DFT results

crystal & space group & functional & result \\
\hline
In$_{2}$CaAs$_{2}$ & #194 & r²SCAN+rVV10 shifted to the HSE06 gap & refractive index at long wavelengths 3.40; electronic permittivity 11.6; refractive index at 589 nm 3.97; birefringence at long wavelengths 0.287; birefringence at 589 nm 0.176; onset of direct absorption at 1 per μm 0.84 eV \\
U$_{2}$HgI$_{6}$ & #162 & r²SCAN+rVV10 shifted to the HSE06 gap & refractive index at long wavelengths 2.05; electronic permittivity 4.20; refractive index at 589 nm 2.20; birefringence at long wavelengths 0.027; birefringence at 589 nm 0.080; onset of direct absorption at 1 per μm 2.44 eV \\
Zr2Pd2InSb & I-42d & r²SCAN shifted to the HSE06 gap & refractive index at long wavelengths 4.41; electronic permittivity 19.4; refractive index at 589 nm 4.92; birefringence at long wavelengths 0.007; birefringence at 589 nm 0.402; onset of direct absorption at 1 per μm 0.82 eV \\
Na2S·5H2O & Cmcm & r²SCAN+rVV10 shifted to the HSE06 gap & refractive index at long wavelengths 1.62; electronic permittivity 2.63; refractive index at 589 nm 1.65; birefringence at long wavelengths 0.051; birefringence at 589 nm 0.057; Abbe number 32 \\
ZnCuCl$_{3}$ & #12 & r²SCAN+rVV10 shifted to the HSE06 gap & refractive index at long wavelengths 1.82; electronic permittivity 3.33; refractive index at 589 nm 1.86; birefringence at long wavelengths 0.057; birefringence at 589 nm 0.065; Abbe number 33 \\
As$_{2}$Cl$_{4}$F$_{6}$ & #85 & r²SCAN+rVV10 shifted to the HSE06 gap & refractive index at long wavelengths 1.65; electronic permittivity 2.71; refractive index at 589 nm 1.67; birefringence at long wavelengths 0.009; birefringence at 589 nm 0.009; Abbe number 41 \\
MnLaSrN$_{4}$ & #11 & r²SCAN shifted to the HSE06 gap & refractive index at long wavelengths 2.64; electronic permittivity 6.95; refractive index at 589 nm 3.04; birefringence at long wavelengths 0.156; birefringence at 589 nm 0.232; onset of direct absorption at 1 per μm 2.23 eV \\
NbLaBa$_{2}$O$_{6}$ & #148 & r²SCAN shifted to the HSE06 gap & refractive index at long wavelengths 2.06; electronic permittivity 4.24; refractive index at 589 nm 2.11; birefringence at long wavelengths 0.024; birefringence at 589 nm 0.026; Abbe number 31 \\
GdRbP$_{4}$O$_{12}$ & #14 & r²SCAN shifted to the HSE06 gap & refractive index at long wavelengths 1.58; electronic permittivity 2.51; refractive index at 589 nm 1.59; birefringence at long wavelengths 0.009; birefringence at 589 nm 0.009; Abbe number 91 \\
Gd$_{2}$RbCsTe$_{4}$ & #187 & r²SCAN+rVV10 shifted to the HSE06 gap & refractive index at long wavelengths 2.49; electronic permittivity 6.20; refractive index at 589 nm 2.84; birefringence at long wavelengths 0.134; birefringence at 589 nm 0.308; onset of direct absorption at 1 per μm 2.32 eV \\
InTl$_{4}$K$_{3}$Br$_{8}$ & #166 & r²SCAN shifted to the HSE06 gap with spin–orbit coupling & refractive index at long wavelengths 2.03; electronic permittivity 4.13; refractive index at 589 nm 2.16; birefringence at long wavelengths 0.007; birefringence at 589 nm 0.008; onset of direct absorption at 1 per μm 2.46 eV \\
PaAuFrTe$_{3}$ & #63 & r²SCAN+rVV10 shifted to the HSE06 gap & refractive index at long wavelengths 2.68; electronic permittivity 7.17; refractive index at 589 nm 2.91; birefringence at long wavelengths 0.275; birefringence at 589 nm 0.307; onset of direct absorption at 1 per μm 1.72 eV \\
CaSr$_{2}$BaTe$_{4}$ & #10 & r²SCAN shifted to the HSE06 gap with spin–orbit coupling & refractive index at long wavelengths 2.36; electronic permittivity 5.58; refractive index at 589 nm 2.56; birefringence at long wavelengths 0.004; birefringence at 589 nm 0.010; onset of direct absorption at 1 per μm 2.73 eV \\
AgRbS$_{3}$ & #15 & r²SCAN+rVV10 shifted to the HSE06 gap & refractive index at long wavelengths 2.33; electronic permittivity 5.45; refractive index at 589 nm 2.57; birefringence at long wavelengths 0.540; birefringence at 589 nm 0.741; onset of direct absorption at 1 per μm 2.42 eV \\
NaRbS & #129 & r²SCAN+rVV10 shifted to the HSE06 gap & refractive index at long wavelengths 1.86; electronic permittivity 3.44; refractive index at 589 nm 1.92; birefringence at long wavelengths 0.025; birefringence at 589 nm 0.029; Abbe number 17 \\
C$_{2}$H$_{8}$CdCl$_{2}$N$_{4}$S$_{2}$ & #31 & r²SCAN+rVV10 shifted to the HSE06 gap & refractive index at long wavelengths 1.84; electronic permittivity 3.40; refractive index at 589 nm 1.89; birefringence at long wavelengths 0.251; birefringence at 589 nm 0.276; Abbe number 27 \\
TlNa$_{2}$KI$_{4}$ & #10 & r²SCAN+rVV10 shifted to the HSE06 gap & refractive index at long wavelengths 1.97; electronic permittivity 3.86; refractive index at 589 nm 2.04; birefringence at long wavelengths 0.036; birefringence at 589 nm 0.045; Abbe number 17 \\
Au3NbTe2Se2 & Cmm2 & r²SCAN+rVV10 shifted to the HSE06 gap & refractive index at long wavelengths 3.11; electronic permittivity 9.68; refractive index at 589 nm 4.09; birefringence at long wavelengths 0.082; birefringence at 589 nm 0.020; onset of direct absorption at 1 per μm 1.91 eV \\
ThS$_{3}$ & #63 & r²SCAN+rVV10 shifted to the HSE06 gap & refractive index at long wavelengths 2.39; electronic permittivity 5.72; refractive index at 589 nm 2.51; birefringence at long wavelengths 0.224; birefringence at 589 nm 0.249; onset of direct absorption at 1 per μm 3.23 eV \\
WCe$_{4}$O$_{10}$ & #87 & r²SCAN+U shifted to the HSE06 gap & refractive index at long wavelengths 2.59; electronic permittivity 6.71; refractive index at 589 nm 2.71; birefringence at long wavelengths 0.008; birefringence at 589 nm 0.131; onset of direct absorption at 1 per μm 1.53 eV \\
K2YNpO6 & Fm-3m & r²SCAN shifted to the HSE06 gap with spin–orbit coupling & refractive index at long wavelengths 2.00; electronic permittivity 4.01; refractive index at 589 nm 2.08; Abbe number 15; onset of direct absorption at 1 per μm 2.84 eV; calculated onset above band gap 0.05 eV \\
cubic RbNiF3 & Pm-3m & r²SCAN+U shifted to the HSE06 gap & refractive index at long wavelengths 1.55; electronic permittivity 2.42; refractive index at 589 nm 1.57; Abbe number 70; onset of direct absorption at 1 per μm 6.70 eV; calculated onset above band gap 0.55 eV \\
NbNaKOF$_{5}$ & #129 & r²SCAN shifted to the HSE06 gap & refractive index at long wavelengths 1.48; electronic permittivity 2.20; refractive index at 589 nm 1.50; birefringence at long wavelengths 0.128; birefringence at 589 nm 0.137; Abbe number 57 \\
SnScAuS$_{3}$ & #63 & r²SCAN shifted to the HSE06 gap & refractive index at long wavelengths 3.29; electronic permittivity 10.8; refractive index at 589 nm 4.56; birefringence at long wavelengths 0.252; birefringence at 589 nm 1.503; onset of direct absorption at 1 per μm 1.74 eV \\
SrLaAgTeSe2 & Cmcm & r²SCAN+rVV10 shifted to the HSE06 gap & refractive index at long wavelengths 2.59; electronic permittivity 6.71; refractive index at 589 nm 2.85; birefringence at long wavelengths 0.041; birefringence at 589 nm 0.068; onset of direct absorption at 1 per μm 2.59 eV \\
AcBaAsTe & #160 & r²SCAN+rVV10 shifted to the HSE06 gap & refractive index at long wavelengths 2.77; electronic permittivity 7.65; refractive index at 589 nm 3.17; birefringence at long wavelengths 0.050; birefringence at 589 nm 0.005; onset of direct absorption at 1 per μm 1.62 eV \\
CdMg$_{3}$O$_{4}$ & #47 & r²SCAN shifted to the HSE06 gap & refractive index at long wavelengths 1.83; electronic permittivity 3.35; refractive index at 589 nm 1.86; birefringence at long wavelengths 0.037; birefringence at 589 nm 0.042; Abbe number 39 \\
ammonia borane & #36 & r²SCAN+rVV10 shifted to the HSE06 gap & refractive index at long wavelengths 1.55; electronic permittivity 2.40; refractive index at 589 nm 1.56; birefringence at long wavelengths 0.020; birefringence at 589 nm 0.022; Abbe number 58 \\
K$_{2}$CsI$_{3}$ & #71 & r²SCAN+rVV10 shifted to the HSE06 gap & refractive index at long wavelengths 1.71; electronic permittivity 2.94; refractive index at 589 nm 1.75; birefringence at long wavelengths 0.004; birefringence at 589 nm 0.004; Abbe number 27 \\
TlGeVBr$_{6}$ & #149 & r²SCAN+U+rVV10 shifted to the HSE06 gap & refractive index at long wavelengths 2.24; electronic permittivity 5.02; refractive index at 589 nm 1.93; birefringence at long wavelengths 0.190; birefringence at 589 nm 0.464; onset of direct absorption at 1 per μm 1.58 eV \\
herbertsmithite (Cu$_{3}$ZnO$_{6}$H$_{6}$Cl$_{2}$) & - & r²SCAN shifted to the HSE06 gap & refractive index at long wavelengths 1.79; electronic permittivity 3.21; refractive index at 589 nm 1.83; birefringence at long wavelengths 0.076; birefringence at 589 nm 0.097; Abbe number 27 \\
V$_{10}$BaO$_{15}$ & #64 & r²SCAN+U shifted to the HSE06 gap & refractive index at long wavelengths 2.53; electronic permittivity 6.38; refractive index at 589 nm 3.19; birefringence at long wavelengths 0.281; birefringence at 589 nm 0.753; onset of direct absorption at 1 per μm 1.87 eV \\